| crystal | space group | case | theory | result |
|---|---|---|---|---|
| orthorhombic SrCo$_{2}$GeN | No. 63 | neutral Co-on-Ge antisite, 30-atom cell | PBEsol+DMFT | largest lasting moment of a d shell in the paramagnet 1.436 μB; largest instantaneous moment of a d shell 1.802 μB |
| TaMo2C2 | C2/m | - | HSE06 | calculated band gap 0.00 eV |
| triclinic Al$_{2}$In$_{4}$PAs$_{5}$ | No. 1 | - | HSE06 | formation energy -0.45 eV per atom |
| 1T-ZrTe$_{2}$ | No. 164 | Sn on the Zr site, 1 in 9 | rVV10 | substitution energy 2.66 eV |